* Ba₁₀LaMg (I4/mmm): PBEsol (remark: without LO-TO splitting) top zone-centre optical mode 127 cm^-1
* ScRuCo₂C (P4/mmm): PBEsol (remark: without LO-TO splitting) top zone-centre optical mode 581 cm^-1
* InAl₃Bi₄ (P3m1): SevenNet-l3i5 (machine-learned potential) (remark: without LO-TO splitting) top zone-centre optical mode 205 cm^-1
* Mg₄SnGeO₈ (P3m1): PBEsol (remark: without LO-TO splitting) top zone-centre optical mode 755 cm^-1
* ScAsO₄ (scandium orthoarsenate) (I4₁/a): LDA (remark: without LO-TO splitting) top zone-centre optical mode 804 cm^-1
* LaOs₂Al₂B (P4/mmm): PET-OMat-S (machine-learned potential) (remark: without LO-TO splitting) top zone-centre optical mode 608 cm^-1
* In₂Ga₂AlAs₅ (I4̄m2), (001) plane strained biaxially by +1.6%, remaining dimensions unchanged: HSE06 (remark: without LO-TO splitting) top zone-centre optical mode 357 cm^-1
* Cd4SSe3 (R-3m): PBEsol (remark: without LO-TO splitting) top zone-centre optical mode 224 cm^-1
* Si₃GeTe₄I₄ (P1), biaxial ε∥ = -2.25%, (010) plane: r2SCAN+D3(BJ) (remark: without LO-TO splitting) top zone-centre optical mode 489 cm^-1
* Rh5Au (P4/mmm): r2SCAN (remark: without LO-TO splitting) top zone-centre optical mode 234 cm^-1
* ZrAg₅O₃ (P31m): AM05 (remark: without LO-TO splitting) top zone-centre optical mode 668 cm^-1
* LiCo2Si (Fm-3m): HISS (remark: without LO-TO splitting) top zone-centre optical mode 581 cm^-1
* LiBeAs (P6₃mc): PBEsol (remark: without LO-TO splitting) top zone-centre optical mode 509 cm^-1
* CrB-type vanadium monoboride (Cmcm), biaxial ε∥ = +1.2%, (100) plane: optB88-vdW (remark: without LO-TO splitting) top zone-centre optical mode 716 cm^-1
* K₂Mg₂Si₂O₇ (P3̄1m): SevenNet-0+D3(BJ) (machine-learned potential) (remark: without LO-TO splitting) top zone-centre optical mode 904 cm^-1
* PdPt3 (I4/mmm): EAM (force field) (remark: without LO-TO splitting) top zone-centre optical mode 184 cm^-1